Simulation summary

Q: What does r²SCAN give for rhombohedral Sc4RhIr2Ga intermetallic (R-3m)?
A: The permittivity at 633 nm (ε1) is -3.8 and the permittivity at 633 nm (ε2) is 9.2.